{"compound": "orthorhombic ZnAlON", "space_group": "#26", "method": "r2SCAN + spin-orbit coupling", "valence-band spin splitting [meV]": 0.00, "spin-splitting parameter α of the valence band [eV Å]": 0.05, "spin splitting ΔCB [meV]": 0.00}
{"compound": "orthorhombic Y2CrN3", "space_group": "#71", "method": "r²SCAN", "magnetic moment per atom [μB per atom]": 0.00}
{"compound": "Li3CuU2Se6", "space_group": "P-1", "method": "r²SCAN", "magnetization [T]": 0.17, "spin polarization at the Fermi level [%]": 100}
{"compound": "tetragonal Sr2Zn3InSn4", "space_group": "#115", "method": "r²SCAN", "average volume of strontium atoms by Bader partitioning [Å3]": 21.4, "average volume of zinc atoms by Bader partitioning [Å3]": 20.2, "average volume of indium atoms by Bader partitioning [Å3]": 26.1, "average volume of tin atoms by Bader partitioning [Å3]": 32.2}